DFT results

cadmium zinc telluride (CdZnTe2) [Pmm2], +1% biaxial strain in the (001) plane | PBE | hole mass (harmonic mean over directions) 0.151 m_e | energy relative to the unstrained cell 0.843 meV/atom | mean in-plane stress, positive in tension 0.464 GPa
indium gallium aluminum nitride (InGa3Al2N6) [P3m1] | PBE | hole mass (harmonic mean over directions) 0.700 m_e
zirconium titanium oxide (ZrTi3O8) [Cm] | GFN1-xTB (tight binding) | hole mass (harmonic mean over directions) 3.276 m_e
cadmium scandium oxide (CdSc2O4) [Fd-3m] | PBEsol (remark: doubtful) | hole mass (harmonic mean over directions) 0.861 m_e
GeSi2N4 [R3m] | GFN1-xTB (tight binding) (remark: doubtful) | hole mass (harmonic mean over directions) 3.009 m_e
cadmium zinc selenide (Cd3ZnSe4) [P2_1], +1.5% uniaxial strain along [001] | PBEsol | hole mass (harmonic mean over directions) 0.181 m_e | energy relative to the unstrained cell 0.790 meV/atom | uniaxial stress, positive in tension 0.717 GPa
SiO2 [Pna21], +3.6% uniaxial strain along [001] | PBE+D3(BJ) | hole mass (harmonic mean over directions) 2.696 m_e | energy relative to the unstrained cell 3.326 meV/atom | uniaxial stress, positive in tension 2.375 GPa
Bi4Ti3O12 [C2/m] | GLLB-SC | hole mass (harmonic mean over directions) 1.774 m_e
Na3SI [R3], on the lattice of Ag3SI | PBE+D3(BJ) | hole mass (harmonic mean over directions) 0.767 m_e
Cs2InBiBrCl5 [I4mm], -1.5% uniaxial strain along [001] | PBE | hole mass (harmonic mean over directions) 0.167 m_e | energy relative to the unstrained cell 0.895 meV/atom | uniaxial stress, positive in tension -0.450 GPa
indium scandium nitride (InScN2) [P3m1] | LDA (remark: doubtful) | hole mass (harmonic mean over directions) 0.647 m_e
Al3GaO6 [R3], +2% biaxial strain in the (0001) plane | PBEsol | hole mass (harmonic mean over directions) 0.982 m_e | energy relative to the unstrained cell 11.05 meV/atom | mean in-plane stress, positive in tension 10.09 GPa
gallium(II) telluride (GaTe), ultrathin sheet, +0.75% biaxial strain in its plane | PBE+D3(BJ) | hole mass (harmonic mean over directions) 1.864 m_e | energy relative to the unstrained cell 0.891 meV/atom | mean in-plane stress, positive in tension 0.537 N/m
Mg4HfN4 [P-43m] | PBE | hole mass (harmonic mean over directions) 1.237 m_e | shear modulus (Hill average) 74.64 GPa | Young's modulus (Hill average) 188.1 GPa | elastic constant C11 236.2 GPa | elastic constant C12 77.80 GPa
Ge3Si5 [Cm], +2% uniaxial strain along [100] | LDA (remark: doubtful: the gap is so narrow that the bands may be inverted) | hole mass (harmonic mean over directions) 0.168 m_e
bismuth trisulfide (Bi2S3), ultrathin sheet, +6% uniaxial strain along a shortest lattice vector | PBE (remark: doubtful) | hole mass (harmonic mean over directions) 0.715 m_e